DFT results

Na6PtF12 (P-1); DFT (r2SCAN); total magnetic moment per atom 0.00 μ_B/atom
C7H3NF2 (P-1); r2SCAN+rVV10; number of electrons in occupied 2p states per C atom 2.6; carbon 2p band centre (filled states only, valence band top at zero) -4.71 eV; number of electrons in occupied 1s states per H atom 0.7; hydrogen 1s band centre (filled states only, valence band top at zero) -5.34 eV; number of electrons in occupied 2p states per N atom 3.5; nitrogen 2p band centre (filled states only, valence band top at zero) -2.84 eV
VWMo (Amm2); DFT (r2SCAN); hyperbolic bandwidth 0.00 eV; interband ε2 averaged over 800–2500 nm 44
TiIrSn (Cm); DFT (r2SCAN); bulk modulus B 154 GPa
Y7Co3 (P2_1); DFT (r2SCAN); formation enthalpy 0.00 eV/atom
Sr3Rh4Sb4 (Immm); DFT (r2SCAN); hyperbolic bandwidth 0.00 eV; interband ε2 averaged over 800–2500 nm 28
BiCu3Se3 (R-3); r2SCAN shifted to the HSE06 gap; zero-frequency electronic refractive index 4.10; high-frequency dielectric constant ε∞ 16.8; RI at 589 nm 4.89; Δn (long-wavelength limit) 0.143; optical anisotropy Δn (589 nm) 0.470; photon energy at which the direct absorption coefficient reaches 1 μm⁻¹ 1.42 eV
Nb5VSn2 (P-4m2); r2SCAN+SOC; anisotropy constant K -0.25 MJ/m³; magnetocrystalline anisotropy energy -0.23 meV per magnetic atom
NiPt2In4 (R-3m); DFT (r2SCAN); ε2 at 0.5 eV excluding the intraband (Drude) term 100; ε2 at 0.75 eV excluding the intraband (Drude) term 54; ε2 at 1 eV excluding the intraband (Drude) term 25; ε2 at 1.25 eV excluding the intraband (Drude) term 23; ε2 at 1.5 eV excluding the intraband (Drude) term 21; ε2 at 2 eV excluding the intraband (Drude) term 16
Ba4Cu3Zn (Pmm2); DFT (r2SCAN); shear modulus μ 7.9 GPa; modulus of elasticity 19.5 GPa; Poisson ratio (ν) 0.23; mass density 4.69 g/cc; inverse volume compressibility 9.2 GPa; universal anisotropy factor AU 3.5
MgIr2Sn (P4/mmm); DFT (r2SCAN); orbital-resolved DOS at EF for Ir 5d (eV⁻¹ per Ir atom) 0.78; orbital-resolved DOS at EF for Sn 5s (eV⁻¹ per Sn atom) 0.036; orbital-resolved DOS at EF for Sn 5p (eV⁻¹ per Sn atom) 0.16
NaVO(AsO4) (P21/c); r2SCAN+U; average electron effective mass 3.70 m0